ZnMnF6 (R-3); r²SCAN+U; magnetic moment 0.38 μB per atom; vs experiment: saturation moment per atom = 0.359 μB (LiSbF6 type, 4.2 K, magnetization vs 1/H)
FeCrVSi (F-43m); DFT (r2SCAN); magnetic moment 0.25 μB per atom
6H-perovskite Os2ZnBa3O9; DFT (r2SCAN); magnetic moment 0.00 μB per atom
monoclinic europium orthoniobate; DFT (r2SCAN); magnetic moment 1.00 μB per atom